Simulation summary

With WC, we obtain for the (10-10) face of Na2LiF3 (P-3m1) (5.5 Å film) an IP of 7.17 eV.

With DFT (PBE), we obtain for an isolated sheet of WSSe (R3m) (3 layers) (remark: doubtful) an IP of 5.69 eV.